First-principles data

According to r²SCAN, CaNi2F6 (Pbcn) has a magnetic moment of 0.00 μ_B/atom.
At the r2SCAN+rVV10 level, K4BaI6 (R-3c) shows a magnetic moment of 0.00 μ_B/atom.
At the optB86b-vdW level, HgSb4Te7 (P-3m1) shows a magnetic moment of 0.00 μ_B/atom.
According to r2SCANh, Ag4GaIr3(SO4)8 (P-1) has a magnetic moment of 0.00 μ_B/atom.
According to HSE, Mn2TeO6 (P42/mnm) has a magnetic moment of 0.00 μ_B/atom.
At the r2SCAN+U level, BaMn2Fe4O11 (Cc) shows a magnetic moment of 0.33 μ_B/atom.
At the r²SCAN level, LuAcO3 (Pnma) shows a magnetic moment of 0.00 μ_B/atom.
At the r2SCAN+rVV10 level, RaTaS3 (P63/mmc) shows a magnetic moment of 0.00 μ_B/atom.
According to r2SCAN+rVV10, AuIn32As7P24 (Cmm2) has a magnetic moment of 0.00 μ_B/atom.
According to r²SCAN, Rh2HfGa (I4/mmm) has a magnetic moment of 0.00 μ_B/atom.
At the r2SCAN+U level, Na2CoGeO4 (Pc) (remark: the magnetic order is undecided) shows a magnetic moment of 0.38 μ_B/atom.
At the r²SCAN level, orthorhombic molybdenum digermanide shows a magnetic moment of 0.00 μ_B/atom.
According to r2SCAN+rVV10, InSn6Te8 (R-3) has a magnetic moment of 0.00 μ_B/atom.
According to r2SCAN+rVV10, thallic fluoride (TlF3) (Pnma) has a magnetic moment of 0.00 μ_B/atom.
At the r2SCAN+rVV10 level, Cs2Pd2Au (R-3m) (remark: the magnetic order is undecided) shows a magnetic moment of 0.05 μ_B/atom.
At the r2SCAN+rVV10 level, BiAuTe (C2/m) shows a magnetic moment of 0.00 μ_B/atom.
According to r²SCAN, Cu2HgSnTeS3 (Cm) has a magnetic moment of 0.00 μ_B/atom.
According to r2SCAN+rVV10, NdHBr2 (P63/mmc) (remark: 4f moments left out) has a magnetic moment of 0.00 μ_B/atom.
At the GGA-PBEsol level, HfAu (P4/nmm) shows a magnetic moment of 0.00 μ_B/atom.
According to r2SCAN+rVV10, La2SnSb (R-3m) has a magnetic moment of 0.00 μ_B/atom.
At the r²SCAN level, double perovskite LiBa2ReO6 shows a magnetic moment of 0.00 μ_B/atom.
At the r²SCAN level, RbNaSe2O7 (P-1) shows a magnetic moment of 0.00 μ_B/atom.
According to r2SCAN+rVV10, AgCd2AlTe4 (I-42m) has a magnetic moment of 0.00 μ_B/atom.
At the HSE level, Sr8Ga8O19 (Cm) shows a magnetic moment of 0.00 μ_B/atom.
According to r²SCAN, yttrium dioxycarbonate (Y2O2(CO3)) (Cmcm) has a magnetic moment of 0.00 μ_B/atom.
According to r²SCAN, Ba2CuO4 (I4/mmm) has a magnetic moment of 0.00 μ_B/atom.
At the r²SCAN level, CrNbI6 (P-31m) (remark: the magnetic order is undecided) shows a magnetic moment of 0.00 μ_B/atom.
According to r²SCAN, Ga2SiSe (I-42d) has a magnetic moment of 0.00 μ_B/atom.
According to r²SCAN, TiRhZn (P-3m1) has a magnetic moment of 0.00 μ_B/atom.
At the r²SCAN level, Lu3BC3 (Cmcm) shows a magnetic moment of 0.00 μ_B/atom.
At the r²SCAN level, strontium monoaluminate (SrAl2O4) (P63) shows a magnetic moment of 0.00 μ_B/atom.
According to r²SCAN, Sc2NiSi3 (Fmmm) has a magnetic moment of 0.00 μ_B/atom.